[PET-OMat-S+D3(BJ) (machine-learned potential)] GaAlN2 in P3m1, neutral N vacancy (next to 1 Al and 3 Ga), 32-atom cell, from the pure elements: defect formation energy = 3.4 eV
[PET-OMat-S (machine-learned potential)] Li2AgSn in Fm-3m, neutral Ag vacancy, 32-atom cell, from the pure elements: defect formation energy = 0.6 eV
[DFT-LDA] CdHgSSe in R3m, neutral Se vacancy, 28-atom cell, from the pure elements: defect formation energy = 1.5 eV
[DFT (PBEsol)] indium aluminum tin oxide InAlSn2O6 in R3, neutral indium self-interstitial (In_i), 40-atom cell, from the pure elements: defect formation energy = 3.0 eV